compound, symmetry, case, experiment, method, remark, electron effective mass m* [m_0]
orthorhombic tridymite (SiO2), "C222_1, #20", "(001) biaxial strain, ε = +1%", "SiO2 (amorphous): electron mass 0.5 m_e (film, tunnelling effective mass, thermally grown thin oxide, Fowler-Nordheim tunnelling)", PBEsol, -, 0.55
MgCd2Zn3O6, "P3m1, #156", "(0001) biaxial strain, ε = +1%", -, LDA, doubtful: the gap is so narrow that the bands may be inverted, 0.11
Na2BiNbO6, "R3, #146", -, -, PBEsol, -, 0.49
ZnCdGaSc3O8, "R3m, #160", same cell size and shape as ZnCdGaAl3O8, -, PBEsol, -, 0.38